Relaxed structures from a DFT study of a neutral S atom on C's site in H-covered diamond(110)

They can include metastable forms and reference structures, such as a clean host or a free molecule. Learned potentials proposed many of the starting structures, and made any amorphous part.

A slab (C191H48S), relaxed in r2SCAN+rVV10 with the first 48 atoms held:
240
Lattice="10.0618 0 0 0 10.6722 0 0 0 22.5" pbc="T T F"
H 0 0.266 6
H 2.515 0.266 6
H 5.031 0.266 6
H 7.546 0.266 6
H 1.258 2.402 6
H 3.773 2.402 6
H 6.289 2.402 6
H 8.804 2.402 6
H 0 3.823 6
H 2.515 3.823 6
H 5.031 3.823 6
H 7.546 3.823 6
H 1.258 5.96 6
H 3.773 5.96 6
H 6.289 5.96 6
H 8.804 5.96 6
H 0 7.381 6
H 2.515 7.381 6
H 5.031 7.381 6
H 7.546 7.381 6
H 1.258 9.517 6
H 3.773 9.517 6
H 6.289 9.517 6
H 8.804 9.517 6
C 0 0.889 6.882
C 2.515 0.889 6.882
C 5.031 0.889 6.882
C 7.546 0.889 6.882
C 1.258 1.779 6.882
C 3.773 1.779 6.882
C 6.289 1.779 6.882
C 8.804 1.779 6.882
C 0 4.447 6.882
C 2.515 4.447 6.882
C 5.031 4.447 6.882
C 7.546 4.447 6.882
C 1.258 5.336 6.882
C 3.773 5.336 6.882
C 6.289 5.336 6.882
C 8.804 5.336 6.882
C 0 8.004 6.882
C 2.515 8.004 6.882
C 5.031 8.004 6.882
C 7.546 8.004 6.882
C 1.258 8.893 6.882
C 3.773 8.893 6.882
C 6.289 8.893 6.882
C 8.804 8.893 6.882
C 1.258 2.67 8.125
C 3.773 2.67 8.126
C 6.288 2.67 8.126
C 8.804 2.67 8.125
C 0 3.556 8.125
C 2.516 3.556 8.126
C 5.031 3.556 8.126
C 7.546 3.556 8.126
C 1.258 6.227 8.125
C 3.773 6.227 8.125
C 6.288 6.227 8.125
C 8.804 6.227 8.125
C 0 7.113 8.125
C 2.516 7.113 8.125
C 5.031 7.113 8.125
C 7.546 7.113 8.125
C 1.258 9.785 8.125
C 3.773 9.785 8.126
C 6.288 9.785 8.126
C 8.804 9.785 8.125
C 0 10.67 8.125
C 2.516 10.671 8.125
C 5.031 10.671 8.126
C 7.546 10.671 8.125
C 0 0.889 9.383
C 2.516 0.889 9.384
C 5.031 0.89 9.386
C 7.546 0.889 9.384
C 1.258 1.779 9.383
C 3.773 1.779 9.386
C 6.288 1.779 9.386
C 8.804 1.779 9.383
C 0 4.447 9.383
C 2.516 4.446 9.384
C 5.031 4.446 9.385
C 7.546 4.446 9.384
C 1.258 5.336 9.383
C 3.774 5.336 9.384
C 6.288 5.336 9.384
C 8.804 5.336 9.383
C 0 8.004 9.383
C 2.516 8.004 9.384
C 5.031 8.004 9.384
C 7.546 8.004 9.384
C 1.258 8.894 9.383
C 3.774 8.894 9.384
C 6.288 8.894 9.384
C 8.804 8.894 9.383
C 0 0 10.639
C 2.516 0 10.642
C 5.031 0.001 10.644
C 7.546 0 10.642
C 1.258 2.668 10.64
C 3.774 2.668 10.645
C 6.288 2.668 10.645
C 8.804 2.668 10.64
C 0 3.557 10.64
C 2.516 3.557 10.642
C 5.031 3.557 10.644
C 7.546 3.557 10.642
C 1.258 6.225 10.64
C 3.774 6.225 10.642
C 6.288 6.225 10.642
C 8.804 6.225 10.64
C 0 7.114 10.64
C 2.516 7.115 10.641
C 5.031 7.115 10.642
C 7.545 7.115 10.641
C 1.258 9.783 10.64
C 3.774 9.784 10.643
C 6.288 9.784 10.643
C 8.804 9.783 10.64
C 0 0.888 11.897
C 2.516 0.89 11.901
C 5.031 0.892 11.904
C 7.546 0.89 11.901
C 1.258 1.778 11.897
C 3.773 1.78 11.906
C 6.288 1.78 11.906
C 8.804 1.778 11.897
C 0 4.447 11.896
C 2.516 4.446 11.9
C 5.031 4.445 11.902
C 7.546 4.446 11.9
C 1.258 5.336 11.897
C 3.774 5.335 11.901
C 6.288 5.335 11.901
C 8.803 5.336 11.897
C 0 8.004 11.896
C 2.516 8.005 11.898
C 5.031 8.004 11.901
C 7.546 8.005 11.898
C 1.258 8.893 11.896
C 3.774 8.895 11.901
C 6.287 8.895 11.901
C 8.804 8.893 11.896
C 2.515 -0.001 13.157
C 5.031 0.006 13.164
C 7.547 -0.001 13.157
C 1.257 2.666 13.153
C 3.773 2.671 13.168
C 6.289 2.671 13.168
C 8.805 2.666 13.153
C 0 3.558 13.152
C 2.515 3.558 13.159
C 5.031 3.558 13.175
C 7.547 3.558 13.159
C 1.258 6.226 13.153
C 3.771 6.225 13.157
C 6.291 6.225 13.157
C 8.803 6.226 13.153
C 0 7.114 13.152
C 2.516 7.116 13.154
C 5.031 7.114 13.159
C 7.546 7.116 13.154
C 1.257 9.779 13.153
C 3.774 9.784 13.161
C 6.288 9.784 13.161
C 8.804 9.779 13.153
C 0 10.669 13.152
C 0 0.884 14.411
C 2.508 0.886 14.42
C 5.031 0.9 14.435
C 7.554 0.886 14.42
C 1.251 1.771 14.412
C 3.769 1.78 14.429
C 6.292 1.78 14.429
C 8.811 1.771 14.412
C 2.512 4.45 14.417
C 7.55 4.45 14.417
C 0 4.454 14.408
C 5.031 4.462 14.404
C 1.257 5.336 14.412
C 3.776 5.329 14.421
C 6.286 5.329 14.421
C 8.805 5.336 14.412
C 0 8.002 14.41
C 2.516 8.006 14.415
C 5.031 8.006 14.419
C 7.546 8.006 14.415
C 1.256 8.885 14.41
C 3.775 8.891 14.42
C 6.287 8.891 14.42
C 8.806 8.885 14.41
C 1.23 2.686 15.637
C 8.832 2.686 15.637
C 0 3.545 15.634
C 2.466 3.543 15.649
C 7.596 3.543 15.649
C 1.257 6.245 15.645
C 8.805 6.245 15.645
C 0 7.097 15.643
C 2.515 7.098 15.646
C 7.547 7.098 15.646
C 1.253 9.787 15.64
C 8.809 9.787 15.64
C 0 10.644 15.642
C 2.506 10.639 15.649
C 7.556 10.639 15.649
C 3.632 2.601 15.715
C 6.43 2.601 15.715
C 3.771 6.244 15.65
C 6.291 6.244 15.65
C 5.031 7.096 15.65
C 3.773 9.8 15.654
C 6.289 9.8 15.654
C 5.031 10.661 15.663
S 5.031 3.537 16.238
H 2.481 0.54 16.576
H 7.581 0.54 16.576
H 0 0.564 16.56
H 5.031 0.591 16.58
H 3.485 1.943 16.565
H 6.577 1.943 16.565
H 1.229 2.095 16.556
H 8.833 2.095 16.556
H 0 4.136 16.553
H 2.453 4.132 16.569
H 7.609 4.132 16.569
H 1.255 5.652 16.562
H 3.773 5.652 16.569
H 6.289 5.652 16.569
H 8.807 5.652 16.562
H 0 7.694 16.558
H 2.513 7.694 16.562
H 5.031 7.692 16.566
H 7.549 7.694 16.562
H 1.251 9.191 16.555
H 3.774 9.203 16.568
H 6.288 9.203 16.568
H 8.811 9.191 16.555
H 5.031 2.67 17.619

A slab (C191H48S), relaxed in r2SCAN+rVV10 with the first 48 atoms held:
240
Lattice="10.0618 0 0 0 10.6722 0 0 0 22.5" pbc="T T F"
H 0 0.266 6
H 2.515 0.266 6
H 5.031 0.266 6
H 7.546 0.266 6
H 1.258 2.402 6
H 3.773 2.402 6
H 6.289 2.402 6
H 8.804 2.402 6
H 0 3.823 6
H 2.515 3.823 6
H 5.031 3.823 6
H 7.546 3.823 6
H 1.258 5.96 6
H 3.773 5.96 6
H 6.289 5.96 6
H 8.804 5.96 6
H 0 7.381 6
H 2.515 7.381 6
H 5.031 7.381 6
H 7.546 7.381 6
H 1.258 9.517 6
H 3.773 9.517 6
H 6.289 9.517 6
H 8.804 9.517 6
C 0 0.889 6.882
C 2.515 0.889 6.882
C 5.031 0.889 6.882
C 7.546 0.889 6.882
C 1.258 1.779 6.882
C 3.773 1.779 6.882
C 6.289 1.779 6.882
C 8.804 1.779 6.882
C 0 4.447 6.882
C 2.515 4.447 6.882
C 5.031 4.447 6.882
C 7.546 4.447 6.882
C 1.258 5.336 6.882
C 3.773 5.336 6.882
C 6.289 5.336 6.882
C 8.804 5.336 6.882
C 0 8.004 6.882
C 2.515 8.004 6.882
C 5.031 8.004 6.882
C 7.546 8.004 6.882
C 1.258 8.893 6.882
C 3.773 8.893 6.882
C 6.289 8.893 6.882
C 8.804 8.893 6.882
C 1.258 2.67 8.126
C 3.773 2.67 8.126
C 6.289 2.67 8.126
C 8.804 2.67 8.126
C 0 3.556 8.126
C 2.515 3.555 8.126
C 5.031 3.555 8.123
C 7.547 3.555 8.126
C 1.258 6.227 8.125
C 3.773 6.228 8.125
C 6.289 6.228 8.125
C 8.804 6.227 8.125
C 0 7.113 8.125
C 2.515 7.113 8.125
C 5.031 7.113 8.126
C 7.547 7.113 8.125
C 1.258 9.785 8.125
C 3.773 9.785 8.126
C 6.289 9.785 8.126
C 8.804 9.785 8.125
C 0 10.671 8.125
C 2.515 10.67 8.126
C 5.031 10.671 8.126
C 7.547 10.67 8.126
C 0 0.89 9.384
C 2.515 0.889 9.385
C 5.031 0.889 9.386
C 7.547 0.889 9.385
C 1.258 1.779 9.385
C 3.772 1.778 9.385
C 6.289 1.778 9.385
C 8.804 1.779 9.385
C 0 4.446 9.385
C 2.515 4.446 9.385
C 5.031 4.446 9.377
C 7.547 4.446 9.385
C 1.258 5.336 9.384
C 3.773 5.336 9.383
C 6.289 5.336 9.383
C 8.804 5.336 9.384
C 0 8.004 9.383
C 2.515 8.005 9.383
C 5.031 8.004 9.384
C 7.547 8.005 9.383
C 1.257 8.894 9.383
C 3.773 8.894 9.384
C 6.289 8.894 9.384
C 8.805 8.894 9.383
C 0 0.003 10.641
C 2.514 -0.001 10.642
C 5.031 0 10.644
C 7.548 -0.001 10.642
C 1.258 2.668 10.644
C 3.771 2.666 10.644
C 6.291 2.666 10.644
C 8.804 2.668 10.644
C 0 3.557 10.643
C 2.515 3.556 10.644
C 5.031 3.556 10.628
C 7.547 3.556 10.644
C 1.258 6.225 10.642
C 3.772 6.227 10.641
C 6.29 6.227 10.641
C 8.804 6.225 10.642
C 0 7.115 10.641
C 2.514 7.116 10.641
C 5.031 7.116 10.643
C 7.548 7.116 10.641
C 1.256 9.784 10.64
C 3.773 9.783 10.642
C 6.289 9.783 10.642
C 8.806 9.784 10.64
C 0 0.892 11.902
C 2.512 0.885 11.902
C 5.031 0.885 11.906
C 7.55 0.885 11.902
C 1.258 1.78 11.903
C 3.767 1.768 11.905
C 6.295 1.768 11.905
C 8.804 1.78 11.903
C 0 4.446 11.902
C 2.514 4.445 11.904
C 5.031 4.446 11.878
C 7.548 4.445 11.904
C 1.257 5.336 11.901
C 3.769 5.336 11.898
C 6.293 5.336 11.898
C 8.805 5.336 11.901
C 0 8.006 11.896
C 2.512 8.01 11.897
C 5.031 8.007 11.9
C 7.55 8.01 11.897
C 1.256 8.898 11.896
C 3.772 8.897 11.901
C 6.289 8.897 11.901
C 8.806 8.898 11.896
C 5.031 3.507 13.073
C 3.763 6.242 13.148
C 6.299 6.242 13.148
C 0 0.005 13.158
C 2.514 0.001 13.162
C 5.031 0.003 13.166
C 7.548 0.001 13.162
C 3.763 2.648 13.17
C 6.299 2.648 13.17
C 1.258 2.667 13.165
C 8.804 2.667 13.165
C 0 3.56 13.162
C 2.514 3.558 13.168
C 7.548 3.558 13.168
C 1.255 6.226 13.156
C 8.807 6.226 13.156
C 0 7.116 13.153
C 2.507 7.127 13.152
C 5.031 7.122 13.16
C 7.555 7.127 13.152
C 1.256 9.785 13.155
C 3.773 9.785 13.161
C 6.289 9.785 13.161
C 8.806 9.785 13.155
C 0 0.896 14.423
C 2.515 0.888 14.432
C 5.031 0.887 14.438
C 7.547 0.888 14.432
C 1.259 1.779 14.429
C 8.803 1.779 14.429
C 0 4.456 14.422
C 2.492 4.452 14.437
C 7.57 4.452 14.437
C 1.246 5.339 14.423
C 8.816 5.339 14.423
C 3.682 5.407 14.424
C 6.38 5.407 14.424
C 0 8.004 14.409
C 2.511 8.013 14.417
C 5.031 8.013 14.419
C 7.551 8.013 14.417
C 1.252 8.889 14.409
C 3.772 8.893 14.419
C 6.29 8.893 14.419
C 8.81 8.889 14.409
C 3.781 1.771 14.47
C 6.28 1.771 14.47
S 5.031 4.341 14.606
C 0 7.104 15.648
C 1.249 9.787 15.639
C 8.813 9.787 15.639
C 0 10.648 15.645
C 1.253 2.7 15.657
C 8.808 2.7 15.657
C 0 3.549 15.651
C 2.522 3.546 15.686
C 7.54 3.546 15.686
C 1.251 6.252 15.655
C 3.754 6.277 15.677
C 6.308 6.277 15.677
C 8.81 6.252 15.655
C 2.499 7.12 15.664
C 5.031 7.113 15.655
C 7.563 7.12 15.664
C 3.772 9.793 15.655
C 6.29 9.793 15.655
C 2.503 10.629 15.65
C 5.031 10.648 15.664
C 7.559 10.629 15.65
C 3.726 2.579 15.821
C 6.335 2.579 15.821
H 3.331 1.872 16.541
H 6.731 1.872 16.541
H 2.474 0.523 16.58
H 7.588 0.523 16.58
H 0 0.565 16.566
H 5.031 0.599 16.563
H 1.244 2.105 16.573
H 8.818 2.105 16.573
C 5.031 3.003 16.579
H 0 4.146 16.566
H 2.507 4.147 16.596
H 7.555 4.147 16.596
H 3.791 5.626 16.555
H 6.271 5.626 16.555
H 1.252 5.655 16.569
H 8.809 5.655 16.569
H 0 7.706 16.559
H 2.482 7.724 16.571
H 5.031 7.711 16.566
H 7.58 7.724 16.571
H 1.24 9.19 16.553
H 3.77 9.193 16.568
H 6.292 9.193 16.568
H 8.822 9.19 16.553
H 5.031 2.397 17.51

A slab (C191H48S), relaxed in r2SCAN+rVV10 with the first 48 atoms held:
240
Lattice="10.0618 0 0 0 10.6722 0 0 0 22.5" pbc="T T F"
H 0 0.266 6
H 2.515 0.266 6
H 5.031 0.266 6
H 7.546 0.266 6
H 1.258 2.402 6
H 3.773 2.402 6
H 6.289 2.402 6
H 8.804 2.402 6
H 0 3.823 6
H 2.515 3.823 6
H 5.031 3.823 6
H 7.546 3.823 6
H 1.258 5.96 6
H 3.773 5.96 6
H 6.289 5.96 6
H 8.804 5.96 6
H 0 7.381 6
H 2.515 7.381 6
H 5.031 7.381 6
H 7.546 7.381 6
H 1.258 9.517 6
H 3.773 9.517 6
H 6.289 9.517 6
H 8.804 9.517 6
C 0 0.889 6.882
C 2.515 0.889 6.882
C 5.031 0.889 6.882
C 7.546 0.889 6.882
C 1.258 1.779 6.882
C 3.773 1.779 6.882
C 6.289 1.779 6.882
C 8.804 1.779 6.882
C 0 4.447 6.882
C 2.515 4.447 6.882
C 5.031 4.447 6.882
C 7.546 4.447 6.882
C 1.258 5.336 6.882
C 3.773 5.336 6.882
C 6.289 5.336 6.882
C 8.804 5.336 6.882
C 0 8.004 6.882
C 2.515 8.004 6.882
C 5.031 8.004 6.882
C 7.546 8.004 6.882
C 1.258 8.893 6.882
C 3.773 8.893 6.882
C 6.289 8.893 6.882
C 8.804 8.893 6.882
C 1.257 2.669 8.128
C 3.772 2.669 8.122
C 6.29 2.669 8.122
C 8.805 2.669 8.128
C 0 3.556 8.128
C 2.514 3.555 8.126
C 5.031 3.555 8.105
C 7.548 3.555 8.126
C 1.257 6.228 8.128
C 3.771 6.231 8.123
C 6.291 6.231 8.123
C 8.805 6.228 8.128
C 0 7.114 8.128
C 2.514 7.115 8.127
C 5.031 7.115 8.127
C 7.548 7.115 8.127
C 1.257 9.784 8.127
C 3.773 9.784 8.128
C 6.289 9.784 8.128
C 8.805 9.784 8.127
C 0 10.67 8.127
C 2.514 10.669 8.127
C 5.031 10.67 8.128
C 7.548 10.669 8.127
C 5.031 4.446 9.338
C 0 0.887 9.39
C 2.513 0.885 9.387
C 5.031 0.887 9.389
C 7.549 0.885 9.387
C 1.256 1.777 9.389
C 3.769 1.774 9.383
C 6.293 1.774 9.383
C 8.805 1.777 9.389
C 0 4.447 9.39
C 2.513 4.448 9.385
C 7.549 4.448 9.385
C 1.257 5.337 9.389
C 3.77 5.339 9.374
C 6.292 5.339 9.374
C 8.805 5.337 9.389
C 0 8.003 9.39
C 2.513 8.007 9.388
C 5.031 8.007 9.389
C 7.549 8.007 9.388
C 1.256 8.894 9.389
C 3.773 8.895 9.39
C 6.289 8.895 9.39
C 8.806 8.894 9.389
C 1.255 2.667 10.649
C 3.767 2.667 10.632
C 6.295 2.667 10.632
C 8.807 2.667 10.649
C 2.511 3.557 10.645
C 5.031 3.553 10.563
C 7.551 3.557 10.645
C 3.765 6.238 10.635
C 6.297 6.238 10.635
C 2.512 7.12 10.646
C 5.031 7.12 10.648
C 7.55 7.12 10.646
C 2.513 10.668 10.649
C 7.549 10.668 10.649
C 5.031 0 10.652
C 0 3.558 10.651
C 1.257 6.226 10.651
C 8.805 6.226 10.651
C 0 7.115 10.651
C 1.257 9.778 10.651
C 3.773 9.781 10.653
C 6.289 9.781 10.653
C 8.805 9.778 10.651
C 0 10.67 10.652
C 5.031 4.491 11.711
C 0 0.888 11.912
C 2.507 0.883 11.908
C 5.031 0.89 11.918
C 7.555 0.883 11.908
C 1.254 1.781 11.912
C 3.763 1.771 11.902
C 6.299 1.771 11.902
C 8.808 1.781 11.912
C 0 4.447 11.914
C 2.511 4.446 11.908
C 7.551 4.446 11.908
C 1.257 5.337 11.914
C 3.763 5.349 11.882
C 6.299 5.349 11.882
C 8.805 5.337 11.914
C 0 7.999 11.915
C 2.52 7.997 11.917
C 5.031 7.998 11.918
C 7.542 7.997 11.917
C 1.259 8.889 11.915
C 3.774 8.89 11.916
C 6.288 8.89 11.916
C 8.803 8.889 11.915
C 0 0 13.171
C 2.515 -0.001 13.175
C 5.031 0.002 13.177
C 7.547 -0.001 13.175
C 3.673 2.619 13.188
C 6.389 2.619 13.188
C 1.242 2.67 13.181
C 8.82 2.67 13.181
C 0 3.563 13.181
C 2.484 3.568 13.19
C 7.578 3.568 13.19
S 5.031 3.669 13.21
C 1.261 6.218 13.181
C 3.794 6.202 13.199
C 6.268 6.202 13.199
C 8.801 6.218 13.181
C 0 7.111 13.177
C 2.522 7.102 13.185
C 5.031 7.105 13.189
C 7.54 7.102 13.185
C 1.257 9.78 13.172
C 3.773 9.782 13.175
C 6.289 9.782 13.175
C 8.805 9.78 13.172
C 0 0.889 14.437
C 2.506 0.884 14.449
C 5.031 0.893 14.445
C 7.556 0.884 14.449
C 1.252 1.775 14.445
C 8.81 1.775 14.445
C 0 8.005 14.434
C 2.515 8.008 14.441
C 5.031 8.009 14.448
C 7.547 8.008 14.441
C 1.256 8.889 14.431
C 3.773 8.892 14.438
C 6.289 8.892 14.438
C 8.806 8.889 14.431
C 3.763 1.767 14.475
C 6.299 1.767 14.475
C 2.513 4.449 14.484
C 7.549 4.449 14.484
C 0 4.451 14.452
C 1.257 5.337 14.456
C 3.765 5.349 14.547
C 6.297 5.349 14.547
C 8.804 5.337 14.456
C 5.031 4.52 14.823
C 1.249 2.679 15.684
C 3.754 2.663 15.737
C 6.308 2.663 15.737
C 8.813 2.679 15.684
C 0 3.538 15.681
C 2.504 3.53 15.709
C 7.558 3.53 15.709
C 1.254 6.255 15.683
C 3.753 6.292 15.742
C 6.309 6.292 15.742
C 8.808 6.255 15.683
C 0 7.105 15.673
C 2.498 7.129 15.694
C 5.031 7.131 15.704
C 7.564 7.129 15.694
C 1.253 9.794 15.665
C 3.772 9.8 15.671
C 6.29 9.8 15.671
C 8.809 9.794 15.665
C 0 10.65 15.665
C 2.508 10.645 15.675
C 7.554 10.645 15.675
C 5.031 10.654 15.675
C 5.031 3.506 15.899
H 0 0.568 16.584
H 2.501 0.561 16.594
H 5.031 0.575 16.593
H 7.561 0.561 16.594
H 3.69 2.036 16.629
H 6.371 2.036 16.629
H 1.239 2.079 16.596
H 8.823 2.079 16.596
H 0 4.13 16.6
H 2.498 4.119 16.633
H 7.564 4.119 16.633
H 1.255 5.665 16.603
H 8.807 5.665 16.603
H 0 7.705 16.585
H 2.463 7.74 16.598
H 5.031 7.747 16.605
H 7.599 7.74 16.598
H 1.245 9.202 16.581
H 3.773 9.208 16.588
H 6.289 9.208 16.588
H 8.816 9.202 16.581
H 3.756 5.718 16.68
H 6.305 5.718 16.68
H 5.031 3.907 16.951

A slab (C191H48S, net moment 2 μB), relaxed in r2SCAN+rVV10 with the first 48 atoms held:
240
Lattice="10.0618 0 0 0 10.6722 0 0 0 22.5" pbc="T T F"
H 0 0.266 6
H 2.515 0.266 6
H 5.031 0.266 6
H 7.546 0.266 6
H 1.258 2.402 6
H 3.773 2.402 6
H 6.289 2.402 6
H 8.804 2.402 6
H 0 3.823 6
H 2.515 3.823 6
H 5.031 3.823 6
H 7.546 3.823 6
H 1.258 5.96 6
H 3.773 5.96 6
H 6.289 5.96 6
H 8.804 5.96 6
H 0 7.381 6
H 2.515 7.381 6
H 5.031 7.381 6
H 7.546 7.381 6
H 1.258 9.517 6
H 3.773 9.517 6
H 6.289 9.517 6
H 8.804 9.517 6
C 0 0.889 6.882
C 2.515 0.889 6.882
C 5.031 0.889 6.882
C 7.546 0.889 6.882
C 1.258 1.779 6.882
C 3.773 1.779 6.882
C 6.289 1.779 6.882
C 8.804 1.779 6.882
C 0 4.447 6.882
C 2.515 4.447 6.882
C 5.031 4.447 6.882
C 7.546 4.447 6.882
C 1.258 5.336 6.882
C 3.773 5.336 6.882
C 6.289 5.336 6.882
C 8.804 5.336 6.882
C 0 8.004 6.882
C 2.515 8.004 6.882
C 5.031 8.004 6.882
C 7.546 8.004 6.882
C 1.258 8.893 6.882
C 3.773 8.893 6.882
C 6.289 8.893 6.882
C 8.804 8.893 6.882
C 0 -0.001 8.129
C 1.256 2.669 8.129
C 3.77 2.667 8.119
C 6.292 2.667 8.119
C 8.806 2.669 8.129
C 0 3.556 8.129
C 2.513 3.555 8.126
C 5.031 3.554 8.09
C 7.549 3.555 8.126
C 1.256 6.229 8.129
C 3.769 6.233 8.125
C 6.293 6.233 8.125
C 8.806 6.229 8.129
C 0 7.116 8.13
C 2.513 7.117 8.129
C 5.031 7.115 8.13
C 7.549 7.117 8.129
C 1.256 9.784 8.129
C 3.773 9.783 8.13
C 6.289 9.783 8.13
C 8.805 9.784 8.129
C 2.513 10.668 8.128
C 5.031 10.668 8.128
C 7.549 10.668 8.128
C 5.031 4.452 9.318
C 0 0.888 9.393
C 2.511 0.883 9.388
C 5.031 0.883 9.39
C 7.551 0.883 9.388
C 1.256 1.778 9.391
C 3.764 1.765 9.377
C 6.298 1.765 9.377
C 8.806 1.777 9.391
C 0 4.446 9.392
C 2.51 4.447 9.386
C 7.552 4.447 9.386
C 1.254 5.339 9.391
C 3.765 5.338 9.377
C 6.297 5.338 9.377
C 8.808 5.339 9.391
C 0 8.007 9.393
C 2.512 8.01 9.391
C 5.031 8.005 9.394
C 7.55 8.01 9.391
C 1.256 8.899 9.393
C 3.773 8.896 9.395
C 6.289 8.896 9.395
C 8.805 8.899 9.393
C 5.032 3.503 10.465
C 3.759 2.653 10.625
C 6.304 2.653 10.625
C 2.507 3.559 10.647
C 7.555 3.559 10.647
C 3.759 6.239 10.641
C 6.302 6.238 10.641
C 0 0.004 10.657
C 2.517 0.004 10.658
C 5.031 0.003 10.658
C 7.545 0.004 10.658
C 1.255 2.666 10.654
C 8.807 2.666 10.654
C 0 3.558 10.655
C 1.252 6.227 10.654
C 8.81 6.227 10.654
C 0 7.12 10.655
C 2.505 7.125 10.651
C 5.031 7.117 10.661
C 7.557 7.125 10.651
C 1.258 9.786 10.658
C 3.773 9.785 10.658
C 6.288 9.785 10.658
C 8.804 9.786 10.658
C 0 0.892 11.92
C 2.518 0.897 11.923
C 5.031 0.895 11.925
C 7.544 0.897 11.923
C 1.259 1.783 11.922
C 3.785 1.791 11.928
C 6.278 1.79 11.928
C 8.803 1.783 11.922
C 0 4.445 11.922
C 2.473 4.44 11.926
S 5.028 4.379 11.942
C 7.588 4.44 11.925
C 1.237 5.338 11.922
C 8.824 5.337 11.922
C 3.655 5.391 11.927
C 6.406 5.39 11.927
C 0 8.006 11.919
C 2.514 8.008 11.921
C 5.031 8.005 11.922
C 7.548 8.008 11.921
C 1.257 8.898 11.92
C 3.773 8.897 11.921
C 6.289 8.897 11.921
C 8.805 8.898 11.92
C 0 0.005 13.181
C 2.517 0.005 13.185
C 5.031 0.004 13.188
C 7.545 0.005 13.185
C 1.255 2.666 13.191
C 3.758 2.653 13.235
C 6.304 2.653 13.235
C 8.807 2.665 13.191
C 0 3.56 13.189
C 2.507 3.56 13.206
C 7.555 3.56 13.206
C 1.252 6.226 13.188
C 3.76 6.236 13.212
C 6.301 6.236 13.211
C 8.81 6.225 13.188
C 0 7.119 13.184
C 2.505 7.125 13.193
C 5.031 7.116 13.185
C 7.557 7.125 13.193
C 1.257 9.786 13.18
C 3.773 9.785 13.183
C 6.288 9.785 13.183
C 8.804 9.786 13.18
C 5.031 3.508 13.413
C 0 0.891 14.448
C 0 8.011 14.443
C 5.031 8.009 14.45
C 1.255 8.896 14.444
C 3.772 8.893 14.446
C 6.29 8.893 14.446
C 8.807 8.896 14.444
C 2.51 0.884 14.46
C 5.031 0.886 14.464
C 7.552 0.884 14.46
C 1.255 1.773 14.454
C 3.763 1.761 14.486
C 6.298 1.761 14.486
C 8.806 1.773 14.454
C 0 4.451 14.454
C 2.509 4.451 14.472
C 7.552 4.451 14.471
C 1.254 5.337 14.456
C 3.765 5.335 14.492
C 6.297 5.335 14.492
C 8.808 5.337 14.456
C 2.51 8.015 14.45
C 7.551 8.014 14.45
C 5.031 4.455 14.584
C 1.253 2.682 15.688
C 3.762 2.674 15.729
C 6.3 2.674 15.729
C 8.809 2.682 15.688
C 0 3.539 15.685
C 2.507 3.537 15.704
C 7.554 3.537 15.704
C 1.254 6.251 15.684
C 3.765 6.261 15.705
C 6.297 6.261 15.705
C 8.808 6.251 15.684
C 0 7.105 15.679
C 2.508 7.111 15.687
C 5.031 7.108 15.689
C 7.554 7.111 15.687
C 1.253 9.797 15.68
C 3.771 9.795 15.683
C 6.291 9.795 15.683
C 8.809 9.797 15.68
C 2.51 10.645 15.686
C 5.031 10.646 15.689
C 7.552 10.645 15.686
C 0 10.653 15.679
C 5.031 3.528 15.798
H 0 0.572 16.597
H 2.508 0.562 16.606
H 5.031 0.565 16.609
H 7.553 0.562 16.606
H 1.246 2.087 16.604
H 3.73 2.074 16.64
H 6.332 2.074 16.64
H 8.815 2.087 16.604
H 0 4.132 16.603
H 2.498 4.13 16.622
H 7.564 4.13 16.622
H 1.253 5.661 16.604
H 3.767 5.674 16.628
H 6.295 5.674 16.628
H 8.809 5.661 16.604
H 0 7.7 16.594
H 2.497 7.708 16.601
H 5.031 7.709 16.6
H 7.565 7.708 16.601
H 1.246 9.201 16.595
H 3.77 9.198 16.597
H 6.292 9.198 16.597
H 8.815 9.201 16.595
H 5.031 4.06 16.76
